First-principles data

crystal; symmetry; theory; remark; excess enthalpy over a mechanical mixture of Cm B4C and Cm B4Ge [meV per atom]
B12GeC2; Cm; PBE; doubtful: it includes the strain energy of another functional's geometry; -35.53
B12Ge2C; Cm; MACE-MPA-0 (machine-learned potential); doubtful: the cell and its end members may not have kept one structure; 33.40